A Hf atom (bonded to 3 N and 5 C, and to O of the surface) of intact adsorbed HfCp(NMe2)3 on dehydrated a-SiO2 surface carrying free OH groups (1.4 per nm²) alongside strained, exposed Si atoms (coverage 0.69 per nm²) was studied in HSE06 ΔSCF on r2SCAN+rVV10 geometries (remark: its lab check passed, but had no case like this; one small patch, and a learned potential made the glass; the surface is metastable, as it has a lower form; partly dissociated, with a bond stretched by over 18%; its calibration, in a metal, may not carry over; less sure for a transition metal in a compound), where its BE(Hf 4f7/2) relative to E_vac of the surface prior to adsorption (single-line experimental calibration) equals 22.40 eV.
Within r2SCAN ΔSCF on r2SCAN+rVV10 geometries, a Hf atom (in C2H7HfNO; bonded to O and N, and to 3 O of the surface) of the adsorbed product of the step (O)2Hf(NMe2)2* + H2O → (O)2Hf(NMe2)(OH)* + HNMe2 (earlier: Hf(NMe2)4 binds at O-H and loses NMe2 as HNMe2, then the grafted group loses NMe2 as HNMe2 to another O-H) on hydroxylated monoclinic HfO2(-111) surface (2.3 terminal OH/nm², 2.3 bridging OH/nm²) (coverage 0.76 per nm²) (remark: its lab check passed, but had no case like this; its calibration, in a metal, may not carry over; the product may have lower forms; less sure for a transition metal in a compound) is found to have a BE(Hf 4f7/2) relative to E_vac of the surface prior to adsorption (single-line experimental calibration) of 20.95 eV.